First-principles data

Within rigid-ion Morse (force field), Mg2Sn2GeO8 (space group C2) is found to have a volume of 12 Å³ per atom.

Within DFT-LDA, Zn2SiO4 (space group I-42d) is found to have a computed widest gap near the Fermi level of 2.767 eV and a computed gap between filled and empty levels of 2.767 eV. In experiments on Zn2SiO4 (willemite, R-3), the band gap is 5.4 eV.

Within DFT (PBEsol), calcium zinc tungsten oxide (CaZnW2O8) (space group #82) is found to have a formation energy of -2.3 eV per atom.

Within DFT (r2SCAN), the (100) surface plane of thallium iron selenide (TlFeSe2) (space group #12) (10.3 Å film) (remark: not the ground state; doubtful: it includes the strain energy of another functional's geometry) is found to have a surface energy of 0.2 J/m².

Within DFT (PBEsol), cobalt distannide (space group #140) is found to have a density of states within about 0.4 eV of the Fermi level of 0.537 states/eV per atom.

lanthanum tin oxide (La2SnO5) (space group #55) was studied in MACE-MPA-0 (machine-learned potential), where its formation energy equals -2.9 eV per atom.

Bi substituting for Hf in TlCuHfS3 (space group Cmcm) (1 in 6) was studied in DFT (r2SCAN), where its substitution energy equals 5.1 eV.

Neutral C in an interstitial position in intermetallic Ca4Cu3Zn (space group #25) (32-atom cell, from the pure elements) was studied in hybrid DFT (HSE06) (remark: doubtful: it includes the strain energy of another functional's geometry), where its formation energy equals 1.7 eV.